pristine (001) facet of m-HfO2, N atom (in H7NSi3; bonded to 3 Si) of reacted trisilylamine (split into H8NSi3 (on Hf and O) and H (on Hf)), coverage 0.95 × 10¹⁴ cm⁻² by r²SCAN+rVV10 (remark: the surface is metastable, as it has a lower form; other products may be lower) → distance from N to its nearest bonded Si neighbour 1.70 angstrom, d_max(N–Si) 1.77 angstrom, height above the topmost non-hydrogen atom of the adsorbate-free surface 1.9 angstrom